{"formula": "In2SbSe (1 1 0) surface", "sg": "No. 123", "case": "11.9 Å slab", "xc": "DFT-r2SCAN", "average nearest-neighbor distance ⟨d_NN⟩ [Å]": 2.876, "distance between the top and bottom atomic planes of the slab [Å]": 9.580, "shortest interatomic distance [Å]": 2.768}
{"formula": "Zr2Ni2GaSb (1 1 0) surface", "sg": "No. 122", "case": "4.2 Å slab", "xc": "DFT-r2SCAN", "average nearest-neighbor distance ⟨d_NN⟩ [Å]": 2.431, "distance between the top and bottom atomic planes of the slab [Å]": 2.572, "shortest interatomic distance [Å]": 2.369}